First-principles data

When a Te_As center (site 2 of 5) in Al6As5Sb in No. 156 (substituted fraction x = 1/20) is calculated with PBE+D3(BJ) (remark: doubtful: it includes the strain energy of another functional's geometry), the energy of substitution is 1.1 eV.